Simulation summary

We ran RPBE on P at the (10-11)[1-210] symmetric tilt grain boundary in hcp Ru (one solute atom per 0.66 nm²) (remark: the same calculation in r2SCAN missed its lab check) and found that its solute segregation energy to the lowest-energy site from a substitutional site in bulk Ru (negative if bound) is -1.05 eV.